Computed values

| formula | symmetry | case | experiment | functional | remark | result |
|---|---|---|---|---|---|---|
| HfGeO4 | I41/amd | - | HfGeO4 (I41/a): bulk modulus 242 GPa | DFT (r2SCAN) | - | bulk elastic modulus 222 GPa |
| VPt8 | I4/mmm, No. 139 | - | - | PET-OMat-S (machine-learned potential) | without LO-TO splitting | highest-frequency Γ mode without LO–TO splitting 182 cm⁻¹ |
| Ga5AlN3As3 | P3m1 | -2.4% biaxial strain in the (0001) plane | - | DFT (r2SCAN) | - | mean density of states in a window of roughly ±0.4 eV centred on EF 0.112 states/eV per atom; strain energy per atom 13.47 meV/atom; mean in-plane stress σ∥ (positive = tensile) -5.559 GPa |
| Si2SSe3 | C2/m | C2/m order with 50% unlike pairs | - | r2SCAN+D3(BJ) | - | volume per atom 27.2 Å³ per atom |
| FeNb2S6 | Cm, No. 8 | ε_[010] = -0.8%, uniaxial | - | HSE06+D3 | - | average electron effective mass 0.78 mₑ |
| PbSi5CGe5 | P3m1 | - | - | DFT (LDA) | doubtful: it includes the strain energy of another functional's geometry | formation energy per atom 0.32 eV per atom |
| Ca2CoBiO6 | C2/m, No. 12 | - | - | PET-OMat-S (machine-learned potential) | without LO-TO splitting | highest-frequency Γ mode without LO–TO splitting 542 cm⁻¹ |
| Ba2AuP | R3m, No. 160 | - | - | PET-OMat-S (machine-learned potential) | without LO-TO splitting | highest-frequency Γ mode without LO–TO splitting 193 cm⁻¹ |
| BeHgSi2N4 | C222, No. 21 | - | - | PET-MAD-S 1.6 (machine-learned potential) | - | volume per atom 15.1 Å³ per atom |
| Pb3Nb2O8 | R-3m | - | - | DFT (PBEsol) | - | harmonic average of the effective mass of holes over crystal directions 0.871 mₑ |
| Ag2GeS2Te | Cmc2_1, No. 36 | - | - | MACE-MPA-0 (machine-learned potential) | - | lowest q = 0 optical phonon frequency ν_opt (minus sign if imaginary) 29.16 cm⁻¹ |
| HfTiZr2Pt2Si6 | Cm | - | - | r2SCAN-L | - | mean density of states in a window of roughly ±0.4 eV centred on EF 0.516 states/eV per atom |